Simulation summary

When a C atom (bonded to 4 Si at 1.85 to 1.94 Å; 2.9 Å from the defect's centre; 0.7 Å into the 4H-SiC from the interface) at an O vacancy (charge 0; 2.2 Å into the amorphous SiO2 from the interface) in a stack of SiO2 layer on the 4H-SiC(11-20) surface is calculated with HSE (remark: one small model of the interface), the IAO atomic charge of carbon in the electronic ground state is -1.12 e. When a Mg–F defect pair (Mg_Si–F_i) in 4H-carborundum (4H polytype, charge -1, on the Si site with 4 C at 1.88 to 1.89 Å, atom: Mg with 1 F at 1.77 Å, 4 C at 2.02 to 2.32 Å and 3 Si at 2.57 to 2.59 Å, part of the defect) is calculated with r²SCAN, the Mg Bader charge q (ground state) is 1.58 e. When a Ga atom (bonded to 4 O; 2.94 Å from the defect) at an O vacancy (charge 0; the missing O was bonded to 2 Ga and 1 Zn; nearest metals Ga at 1.5 Å, Ga at 1.5 Å, Zn at 2.3 Å, Ga at 2.9 Å and Ga at 3.3 Å) in amorphous Ga-Zn-O with Ga:Zn = 2:1 is calculated with r²SCAN (remark: not checked against measurements; a learned potential made the glass; with the core hole its sign may differ), the initial-state Ga 1s binding energy relative to the average for gallium in the defect-free film is 0.04 eV and the initial-state chemical shift of the Ga 1s XPS binding energy from the same atom's defect-free value is 0.00 eV. We ran DD-r2SCAN on a Sc–vacancy defect pair (Sc_Hf–V_O) in monoclinic hafnium dioxide (on the O site with 4 Hf neighbours at a mean 2.20 Å, net spin 1 μB at charge 0 and 0 μB at charge -1, in a metastable form at charge 0) and found that its (0/-) acceptor level above the valence band is 4.51 eV and its (0/-) acceptor level below the conduction band is 2.07 eV. We ran r²SCAN on substitutional Al at the Ta site in an amorphous Ta2O5 stack between TiN(001) electrodes with 5.2 extra O/nm² (2.8 Å from the electrode's outer plane at interface 1, at a site bonded to 1 N + 6 O, 8.6×10¹³ per cm²) (remark: one site in one model; includes a wider rearrangement of the stack; not checked against measurements) and found that its formation energy at the electrode's Fermi level (against fcc Al and bcc Ta) is 0.86 eV. When the band of the O-H stretch of weakly hydrogen-bonded OH bonded to Si (one mode per cell) at the reacting site after the step Ga-O-H* + HfCl4 → Ga-O-HfCl3* + HCl (earlier: GaMe3 binds at O-H and loses Me as CH4, then H2O replaces the grafted group's Me with OH, releasing CH4 (twice)) on α-cristobalite SiO2(101) with 4.9 single silanols per nm² (1.6 nm² cell) is calculated with r2SCAN+rVV10 (remark: such values missed their lab check in r2SCAN+rVV10; the product may have lower forms), the harmonic vibrational frequency is 3742 cm⁻¹ and the vibrational wavenumber in the harmonic approximation with hydrogen exchanged for deuterium is 2725 cm⁻¹. When the reaction Ir(EtCp)(cod)* + O* → Ir(cyclo[CH2CH2CHCHCH2CHCHCH])(EtCp)* + OH* on Ir(100) (cod: 1,5-cyclooctadiene) is calculated with rev-vdW-DF2 (remark: this method missed its lab check), the E_a relative to separately adsorbed reactants is 1.06 eV. When a Zn atom (bonded to 4 O and 1 H; to 4 O without the defect; 1.79 Å from the defect) at interstitial H (charge -1; as H on metal; nearest metals Zn at 1.7 Å, Zn at 1.8 Å, Zn at 2.3 Å, Zn at 2.4 Å and Zn at 2.7 Å) in amorphous Ga-Zn-O with Ga:Zn = 1:1 is calculated with r²SCAN (remark: such values missed their lab check; a learned potential made the glass; usually not the lowest form at this charge; includes a lasting rearrangement of the glass), the C_Q(⁶⁷Zn) is 15.2 MHz and the EFG asymmetry parameter η is 0.80. When HfO2:(La,V) in the polar Pca2₁ phase, on 6.25% and 6.25% of cation sites respectively (stress-free, one quasi-random Hf28La2V2O64 cell, uniform polarization reversal through the tetragonal structure) is calculated with r2SCAN+rVV10 (remark: this method missed its lab check; the tetragonal structure is distorted; real films switch at far lower fields), the intrinsic coercive field from max. dE/dP along the path, forward switching is 9.4 MV/cm and the intrinsic E_c from the steepest slope of the path (backward) is 11.3 MV/cm. When interstitial carbon in an m-HfO2(010) stack contacted on both sides by TiN(001) electrodes, with an O excess of 3.7 nm⁻² (in the electrode's outer plane at interface 1, 9.4×10¹³ per cm²) is calculated with r²SCAN (remark: one site in one model), the minimum bond length at the C atom (C–N bond) is 1.330 angstrom and the net atomic charge of C from Bader analysis is -0.67 e. When the ligand transfer F* + TaCl5 → Cl* + TaFCl4, which hands Cl to a top La atom (originally bonded to 9 F) on LaF3(0001) (1.33 nm² cell) is calculated with RPBE//r2SCAN+rVV10 (remark: r2SCAN+rVV10 missed its lab check on barriers; a higher saddle may lie on the way; a lower path may exist; other bonds change too; the saddle may be that of another motion), the activation energy E_a, referenced to the adsorbed state is 0.19 eV, the E_TS relative to the separated reactants is 0.07 eV, the reverse activation barrier relative to the adsorbed products is 0.59 eV and the overall activation energy with desorption included, taken as the largest climb from any state to a later one is 0.27 eV. When Er on Pb's site in Pb2ZrTiO6 (R3m) (on the 3a site with 9 O neighbours at a mean 2.77 Å) is calculated with r2SCAN with HSE06 band edges (remark: a further charge may be stable; this method missed its lab check), the max. stable charge state q is 1 e and the lowest thermodynamically stable charge state is 0.00 e. We ran r²SCAN on a Ta interstitial (Ta_i) in wurtzite gallium(III) nitride (net spin 1 μB at charge +2 and 0 μB at charge +1, in a metastable form at charge +1) (remark: the same atoms are lower as another defect; one charge would lose its carrier to a band; from an extrapolated curve; such values missed their lab check) and found that its Franck–Condon relaxation energy in charge state +1 after a vertical transition from charge state +2 is 0.69 eV. We ran r²SCAN on an O atom (bonded to 4 Zn; 2.74 Å from the defect) at two interstitial H from a split H2 (charge 0; as one H on metal and a hydroxyl; the metals nearest to either H are Zn at 1.7 Å, Zn at 1.7 Å, Zn at 2.3 Å, Zn at 2.4 Å and Zn at 2.6 Å) in amorphous In-Zn-O with In:Zn = 1:5 (remark: not checked against measurements; a learned potential made the glass; with the core hole its sign may differ) and found that its initial-state O 1s binding energy relative to the average for oxygen in the defect-free film is -0.03 eV and its initial-state chemical shift of the O 1s XPS binding energy from the same atom's defect-free value is 0.00 eV. We ran HSE06 ΔSCF on r2SCAN geometries on an O atom (neighbours Ga at 1.80 Å (which has 4 O), Ga at 1.86 Å (4 O), Ga at 2.27 Å (4 O); 2.59 Å from the defect) at an O vacancy (charge 0; the missing O was bonded to 2 In and 1 Ga; nearest metals Ga at 1.4 Å, In at 2.0 Å, In at 2.0 Å, Ga at 3.1 Å and Zn at 3.1 Å) in InGaZnO4 (amorphous, low density, 4.75 g/cm³) (remark: not checked against measurements; a learned potential made the glass) and found that its O 1s XPS binding energy shift vs. the mean over O atoms in the defect-free film is -0.16 eV. When nickel disilicide (Fm-3m, #225) (fluorite-type structure, in tension along [111], other stresses relaxed) is calculated with r²SCAN (remark: past the first instability in r2SCAN), the ε_trans (⊥ load, ⊥ [1-10]) at ε_axial = +27.5% is -5.7 %, the ε_trans (⊥ load, ⊥ [1-10]) at ε_axial = +30% is -6.3 % and the ε_trans (⊥ load, ⊥ [1-10]) at ε_axial = +32.5% is -7.2 %. We ran r²SCAN on a •N≡Ga3 dangling bond with an added H, near the interface of HfO2 on GaN(0001) (1.3 Å into the GaN from interface 2, the N face, (000-1), of GaN against HfO2) (remark: one site in one model; shallow levels aren't counted; a lower structure may be missing) and found that its charge state stable throughout the band gap of GaN is 0.00 e. When an ordered monolayer of the amine C18H39N (R-NH2 → RNH2*, R = octadecyl) on pristine Ag(111) (3.97 molecules per nm², 2 per cell) is calculated with rev-vdW-DF2 (remark: this kind of calculation missed its lab check; such tilts were far too large; not every molecule is bonded to the surface), the mean chain tilt from the substrate normal is 48.5 °. We ran r2SCAN molecular dynamics on one impact of a neutral 75 eV Ar atom on bare W(110) surface (incident along the normal, aimed at a point 0.1 Å from the highest W atom, on a line that passes 0.10 Å from W at the top and 1.48 Å from W 2.1 Å below the top, slab at 0 K, depths below the host's highest atom, negative above it) (remark: one trajectory, not a mean) and found that its total kinetic energy of the slab atoms after 21.7 fs is 33.37 eV, its total kinetic energy of the slab atoms after 27.2 fs is 37.90 eV, its total kinetic energy of the slab atoms after 32.3 fs is 33.12 eV, its total kinetic energy of the slab atoms after 37.3 fs is 27.05 eV, its total kinetic energy of the slab atoms after 42.3 fs is 23.21 eV and its total kinetic energy of the slab atoms after 86.8 fs is 17.06 eV. We ran LAK on r2SCAN geometries on an O atom (bonded to 2 In and 1 Ga; 1.26 Å from the defect) at interstitial H (charge +1; as a hydroxyl; nearest metals Ga at 2.4 Å, Ga at 2.5 Å, In at 2.6 Å, In at 2.6 Å and In at 2.7 Å) in amorphous In-Ga-O with In:Ga = 1:1 (remark: such values missed their lab check; a learned potential made the glass) and found that its ¹⁷O quadrupolar coupling constant C_Q is 1.65 MHz. We ran LAK with a full core hole on r2SCAN geometries on an O atom (neighbours Ga at 1.86 Å (which has 4 O), Ga at 1.87 Å (3 O), In at 2.27 Å (6 O); 2.2 Å from the defect) at an O vacancy (charge 0; the missing O was bonded to 1 In and 2 Ga; nearest metals Ga at 1.2 Å, In at 2.2 Å, Ga at 2.6 Å, Ga at 2.8 Å and Ga at 3.5 Å) in amorphous In-Ga-O with In:Ga = 1:2 (1 eV broadening, energy scale calibrated to ZnO's measured peak) (remark: not checked against measurements; a learned potential made the glass) and found that its cross section at the 1st of 3 maxima in the O K-edge NEXAFS spectrum is 1.08 Mb, its σ_peak (O K-edge, 2nd of 3 peaks) is 0.98 Mb and its absolute height of the 3rd of 3 oxygen K-edge absorption peaks is 0.61 Mb. When an In atom (bonded to 5 O; to 4 O without the defect; 3.39 Å from the defect) at interstitial H (charge -1; as a hydroxyl; nearest metals In at 2.6 Å, In at 2.6 Å, In at 2.7 Å, Ga at 3.1 Å and In at 3.1 Å) in a-InGaZnO (In:Ga:Zn = 4:1:1) is calculated with r²SCAN (remark: not checked against measurements; a learned potential made the glass; metals trap two of the electrons, and in HSE06 such forms are almost never as stable as charge +1; includes a lasting rearrangement of the glass; without the cell's charged background, about 0.2 eV higher per unit of positive charge; with the core hole its sign may differ), the initial-state In 1s binding energy relative to the average for indium in the defect-free film is -0.20 eV and the initial-state chemical shift of the In 1s XPS binding energy from the same atom's defect-free value is -0.01 eV. We ran TASK on r2SCAN geometries on heavily Sn-doped InAlP2 (P-4m2) with 6.25% substitution on the Al sublattice (6.8×10²⁰ cm⁻³) (ordered alloy, periodic array of neutral dopants, at the undoped r2SCAN lattice, no spin-orbit coupling) (remark: not checked against measurements) and found that its calculated average position of the spin-minority impurity-derived gap band with respect to the valence band top is 2.50 eV, its calculated lower edge of the spin-down (minority) in-gap impurity band relative to E_V is 2.37 eV, its calculated E_top − E_VBM of the minority-spin in-gap impurity band is 2.58 eV, its minority-spin in-gap impurity band filling is 0.0 %, its Sn-projected weight of the in-gap impurity band (minority spin) is 28 % and its projection of the spin-down (minority) in-gap impurity band onto the atoms adjacent to Sn is 44 %. When a Zr atom (bonded to 6 O at 2.02 to 2.52 Å and 1 F at 2.12 Å; bonded to the added F; 1.4 Å into the orthorhombic Hf0.5Zr0.5O2 from the interface) at an O vacancy with added F (charge +1; 0.4 Å into the orthorhombic Hf0.5Zr0.5O2 from the interface) in a stack of orthorhombic Hf0.5Zr0.5O2(100) on amorphous SiO2 is calculated with r2SCAN ΔSCF on HSE06 geometries (remark: atoms' shifts narrowly missed their lab check; one small model of the interface; the alloy is an ordered stand-in), the Zr 3d core-level shift relative to the same atom in the defect-free structure is 0.44 eV. We ran ωB97M-V//ωB97X-D3(BJ) on the exchange reaction TaI5(g) + SiCl4(g) → TaClI4(g) + SiCl3I(g) and found that its Eckart tunnelling factor κ at 100 °C for the highest TS is 1, its Eckart tunnelling factor κ at 200 °C for the highest TS is 1, its Eckart tunnelling factor κ at 300 °C for the highest TS is 1 and its Eckart tunnelling factor κ at 400 °C for the highest TS is 1. We ran HISS on a regular N site near the Si4O5N2/Si(001) interface (0.6 Å into the Si from interface 1, total charge +1, reaction: H in a bond of the channel → H on the interface's N) (remark: one path at one site in one model; not checked against measurements) and found that its forward energy barrier is 1.58 eV. We ran harmonic transition-state theory on r2SCAN+rVV10//rev-vdW-DF2 on the step CH3CH(CH3)OH* → CH3CH(CH2)OH* + H* on p-cymene-precovered Ru(0001) (0.6 p-cymene/nm²) (1.59 nm² cell, cymene: p-cymene) (remark: the same calculation in rev-vdW-DF2 missed its lab check on clean surfaces' barriers; may be too fast, as any rise to the separated fragments isn't counted) and found that its log10 of the forward rate constant in s⁻¹ at 200 °C is 6.5, its log10 of the forward rate constant in s⁻¹ at 300 °C is 7.5 and its log10 of the forward rate constant in s⁻¹ at 400 °C is 8.2. We ran HSE06 ΔSCF on a Si atom (bonded to 2 Si at 2.41 to 2.47 Å and 1 Ge at 2.58 Å; 1.7 Å from the defect's centre; 0.5 Å into the Si from the interface) at a Si vacancy (charge -2; 0.7 Å into the Si0.5Ge0.5 from the interface) in a stack of Si0.5Ge0.5 grown pseudomorphically on Si(001) (remark: atoms' shifts narrowly missed their lab check; one small model of the interface; the frozen core made Si's shifts 12% too large in test molecules; includes this model's interface dipole) and found that its shift in the silicon 2p core-electron binding energy from its mean inside the pristine Si0.5Ge0.5 is -0.08 eV. We ran r2SCAN molecular dynamics on one impact of a neutral 25 eV Ar atom on H-terminated Si(100)-(2×1) with 3.4 H per nm² replaced by F (incident along the normal, on a line that passes 1.44 Å from F 1.5 Å above the top and 1.75 Å from Si at the top, slab at 0 K, depths below the host's highest atom, negative above it) (remark: one trajectory, not a mean) and found that its potential energy gained by the system at time 284.9 fs is 9.65 eV and its potential energy gained by the system at time 325.4 fs is 9.45 eV. We ran HSE06 ΔSCF on r2SCAN geometries on a Ga atom (with a share of the trapped electrons; neighbours O at 1.87, 1.94 and 1.98 Å; nearest metal Ga at 2.43 Å; 1.41 Å from the defect) at an O vacancy (charge 0; the missing O was bonded to 3 Ga; nearest metals Ga at 1.4 Å, Ga at 1.6 Å, Ga at 2.3 Å, Ga at 3.1 Å and Ga at 3.6 Å) in amorphous Ga2O3 (remark: not checked against measurements; a learned potential made the glass) and found that its Ga 2p XPS binding energy shift vs. the mean over Ga atoms in the defect-free film is -0.03 eV. When wurtzite ZnO with Ca on 25% of the cation sites ((0001) film at -2% biaxial strain, one quasi-random Zn36Ca12O48 cell, single domain) is calculated with GGA-PBEsol (remark: not checked against measurements), the elastic stiffness C11 is 167 GPa, the elastic stiffness C12 is 111 GPa, the elastic stiffness C13 is 101 GPa, the elastic stiffness C33 is 169 GPa and the elastic stiffness C44 is 26 GPa. When Si-O bond breaking by F⁻(aq) in SiO2 modeled as a Si(OSiH3)2F-OSiH3 cluster (3 further explicit waters, etchant at 1 mol/L, associative path) is calculated with B3LYP-D4/C-PCM (remark: this method missed its lab check; rough, as its top isn't a saddle), the ΔG at 25 °C from the lower to the upper of the two points defining the ωB97M-V barrier is 90.5 kJ/mol.